compound, system, theory, remark, result
cluster of 6 Ti atoms on α-cristobalite SiO₂(101) terminated by 2.4 OSi(CH3)3 and 2.4 OH groups per square nanometer, most stable flat-lying geometry, r2SCAN+rVV10, "may include a change of the surface itself; an atom lies within the surface; the program warned about an electronic state; the flat form may be barely stable, or a saddle; the flat form isn't level", "shortest intracluster Ti–Ti distance 2.23 Å; shortest interatomic distance to H in the surface 2.03 Å; cluster net charge from Bader analysis 3.36 e; net spin magnetization of the cluster by Hirshfeld partitioning 1.9 Bohr magnetons; binding energy of the cluster to the surface, relative to the free cluster in the same frozen geometry (positive if bound) 4.45 eV"
supported Ti cluster (4 atoms) on clean TiO₂(110) in the rutile structure, most stable flat-lying geometry, r2SCAN+rVV10, its magnetic state differs between methods; depends on the slab's thickness, "shortest intracluster Ti–Ti distance 3.06 Å; shortest interatomic distance to O in the surface 1.96 Å; cluster net charge from Bader analysis 4.83 e; net spin magnetization of the cluster by Hirshfeld partitioning 4.4 Bohr magnetons; binding energy of the cluster to the surface, relative to the free cluster in the same frozen geometry (positive if bound) 15.62 eV"
2-atom Ti nanocluster on β-Si₃N₄(101̄0) whose surface holds 4.5 NH₂ and 4.5 NH per nm², most stable flat-lying geometry, r2SCAN+rVV10, the flat form isn't level, "shortest intracluster Ti–Ti distance 2.05 Å; shortest interatomic distance to N in the surface 2.25 Å; cluster net charge from Bader analysis 0.43 e; net spin magnetization of the cluster by Hirshfeld partitioning 1.8 Bohr magnetons; binding energy of the cluster to the surface, relative to the free cluster in the same frozen geometry (positive if bound) 2.43 eV"